DFT results

rock-salt lithium fluoride, metal: Li by r²SCAN -> reduction potential vs. Li 0.00 V, first-step Li uptake capacity 0 mAh/g, oxidation potential vs. Li metal 6.34 V, first-step Li extraction capacity 1033 mAh/g
hexagonal Cs2KZn3As3 (cesium potassium zinc arsenide) (P-62m) by r2SCAN+rVV10 -> mean atomic volume 29 Å^3/atom